Computed values

With r2SCAN meta-GGA, we obtain for Hf_Al in tetragonal Pt3Al in P4/mbm, tetragonal (1/8 substitution) a density of states within about 0.4 eV of the Fermi level of 0.541 states/eV per atom.
With r2SCAN meta-GGA, we obtain for tetragonal indium gallium aluminum phosphide InGa2AlP4 in P-42m, tetragonal a volume of 21.6 Å³/atom.
With WC, we obtain for monoclinic Co3Ag2Al intermetallic in C2/m, monoclinic a density of states within about 0.2 eV of the Fermi level of 0.851 states/eV per atom, a spin polarisation near the Fermi level of -57.69 % and a largest spin moment on one atom of 1.707 μB.
Calculations on the (0 1 0) face of monoclinic barium tungsten nitride BaWN3 in C2/m, monoclinic (film 5.8 angstroms in thickness) with r²SCAN+D3(BJ)+SOC yield an ionization potential of 2.65 eV.
Calculations on a slab cut parallel to the (0001) plane of cobalt selenide Co2Se3 (ca. 10 Å thick, outermost cobalt exchanged for manganese) with DFT (PBEsol) (remark: doubtful: the cells may differ in a second way, such as a distortion that only some of them made, so their differences needn't come from the stated change) yield a mean distance to the nearest neighbour of 2.352 Å, a height between the outermost atoms of 7.868 Å and a distance from a replaced site to the nearest atom of the rest of the film of 2.405 Å.
With rMS-RPBEl, we obtain for the (110) surface of Ti2Mo2Ru in I4/mmm (6.5 Å film) a work function of 4.36 eV.
Calculations on C_N (site 1 of 8) in tetragonal zirconium titanium nitride ZrTiN2 in P4mm, tetragonal (12.5% C substitution) with DFT-LDA yield a density of states within about 0.4 eV of the Fermi level of 0.406 states/eV per atom.
Calculations on a neutral S vacancy (next to 4 Ni) in CoNi5S8 in I-4m2 (28-atom cell) with vdW-DF2 yield a density of states within about 0.4 eV of the Fermi level of 0.571 states/eV per atom.
With r2SCAN meta-GGA, we obtain for Mn3FeB3C in Pm a longitudinal speed of sound in a polycrystal of 8.098 km/s, a transverse speed of sound in a polycrystal of 4.959 km/s and an elastic Debye temperature of 803.3 K.
Calculations on the (100) surface of AgCuSn in I4/mmm (8.2 Å film) with HSE06 hybrid DFT (remark: doubtful: the cells may differ in a second way, such as a distortion that only some of them made, so their differences needn't come from the stated change) yield a density of states within about 0.2 eV of the Fermi level of 0.246 states/eV per atom.
With HSE06 hybrid DFT, we obtain for the (010) surface of Sc2V2O7 in C2/m (13.3 Å film) (remark: doubtful) an ionization potential of 4.61 eV.
With LDA+SOC, we obtain for the (0 1 0) face of orthorhombic barium silver vanadium sulfide BaAg2VS4 in I222, orthorhombic (film 3.5 angstroms in thickness) (remark: doubtful: it includes the strain energy of another functional's geometry) a surface energy of 0.40 J/m2.
With DFT (PBEsol), we obtain for neutral Ga_Ag (site 2 of 4) in tetragonal Sr2Ag5Ga3 intermetallic in P-4m2, tetragonal (30-atom supercell, elemental reference states) a formation energy of -0.31 eV.
With sX-LDA, we obtain for the (1 0 0) face of tetragonal silver copper aluminum sulfide AgCuAl2S4 in I-42m, tetragonal (film 13.3 angstroms in thickness) a calculated smallest direct gap of 1.539 eV.
Calculations on neutral O_i in Chevrel-phase KMo6S8 (30-atom supercell, elemental reference states) with MS0 (remark: doubtful: it includes the strain energy of another functional's geometry) yield a formation energy of -0.72 eV.
With DFT-LDA, we obtain for Si_P in trigonal TiP2O6F2 in P-3, trigonal (1/6 substitution) (remark: doubtful) a net spin moment of the cell of 0.363 μB and a largest spin moment on one atom of 0.021 μB.
Calculations on neutral v_Ti in orthorhombic copper titanium zirconium sulfide CuTiZrS4 in Imma, orthorhombic (28-atom supercell, elemental reference states) with r²SCAN-L (remark: doubtful: it includes the strain energy of another functional's geometry) yield a formation energy of 3.65 eV.
Calculations on the (1 1 0) face of tetragonal Mg3AuAg2 intermetallic in P4/mmm, tetragonal (film 9.3 angstroms in thickness) with HSE06 hybrid DFT yield a work function of 4.04 eV.
With DFT-LDA, we obtain for a neutral Cu interstitial in CsCuZnSe2 in Cmme (30-atom cell, from the pure elements) (remark: doubtful: it includes the strain energy of another functional's geometry) a formation energy of 1.41 eV.
Calculations on the (1 1 0) face of tetragonal Hf2MnIn intermetallic in P4/mmm, tetragonal (film 4.4 angstroms in thickness) with r2SCAN meta-GGA yield a mean distance to the nearest neighbour of 2.661 Å, a distance between the film's outermost nuclei of 2.445 Å and a shortest distance between two atoms of 2.508 Å.
Calculations on neutral v_Cr in cubic CrNi7 intermetallic in Fm-3m, cubic (32-atom host supercell) with r2SCAN meta-GGA yield a density of states within about 0.4 eV of the Fermi level of 1.163 states/eV per atom, a spin polarisation near the Fermi level of -38.13 %, a net spin moment of the cell of 26.05 μB and a largest spin moment on one atom of 2.662 μB.
Calculations on neutral Al_Mn (6-fold site) in orthorhombic manganese aluminum boride Mn3Al2B2 in Cmmm, orthorhombic (35-atom host supercell) with r2SCAN meta-GGA (remark: doubtful) yield a density of states within about 0.4 eV of the Fermi level of 0.430 states/eV per atom, a spin polarisation near the Fermi level of -5.04 %, a net spin moment of the cell of 15.37 μB and a largest spin moment on one atom of 2.936 μB.
Calculations on monoclinic tantalum tungsten selenide Ta4WSe10 in Cm, monoclinic with r²SCAN+D3(BJ) yield a mean spacing of the layers of 6.443 Å.
With HSE06 hybrid DFT, we obtain for the (11-20) face of trigonal magnesium cadmium zinc telluride MgCdZn2Te4 in P3m1, trigonal (film 8.8 angstroms in thickness) a calculated band gap of 2.86 eV.
Calculations on cubic sodium chromium fluoride NaCrF6 in Fm-3m, cubic with HSE06 hybrid DFT yield a largest spin moment on one atom of 1.128 μB.
Calculations on the (1 0 1) face of tetragonal Ta2Ru3Al intermetallic in P4/mmm, tetragonal (film 11.8 angstroms in thickness) with r²SCAN+rVV10 yield a work function of 3.82 eV.
Calculations on a slab cut parallel to the (111) plane of Mg8SiSn3 (ca. 12 Å thick, outermost magnesium exchanged for cadmium) with DFT (PBEsol) yield a work function of 3.94 eV.
Calculations on monoclinic In3AlN2As2 in Pm, monoclinic with r2SCAN meta-GGA yield a lattice constant a of 6.314 Å, a lattice constant b of 3.786 Å, a lattice constant c of 7.525 Å, a density of 5.139 g/cm³, a mean distance to the nearest neighbour of 2.174 Å and a mean distance from As to its 4 nearest neighbours of 2.593 Å.
Calculations on La_Ba in orthorhombic barium gold oxide BaAu2O2 in Fddd, orthorhombic (1/6 substitution) with AM05 yield a calculated widest gap near the Fermi level of 1.491 eV and a calculated gap between filled and empty levels of 0.000 eV.
Calculations on orthorhombic Ti2Pt3 intermetallic in Cmcm, orthorhombic with HSE06 hybrid DFT (remark: doubtful: it includes the strain energy of another functional's geometry) yield a formation energy of -1.09 eV/atom.
With DFT (PBEsol), we obtain for tetragonal palladium cobalt germanide PdCo2Ge2 in P4/mbm, tetragonal a volume of 12.5 Å³/atom.
Calculations on the (10-11) face of rhombohedral RuPt intermetallic in R-3m, rhombohedral (film 9.3 angstroms in thickness) with HSE12s yield a density of states within about 0.2 eV of the Fermi level of 0.854 states/eV per atom.